Calculated properties

According to GGA-PBE, TaRe2 intermetallic [I4/mmm] has a bulk elastic modulus of 308 GPa. At the GGA-PBEsol level, CSiO4 [I41md] shows a bulk elastic modulus of 152 GPa. At the PET-OMat-S (machine-learned potential) level, In2PAs [Pm] shows a bulk elastic modulus of 53 GPa. According to PET-OMat-S (machine-learned potential), Ag3Zn3Ge2 (silver zinc germanide) [Pmm2] has a bulk elastic modulus of 74 GPa.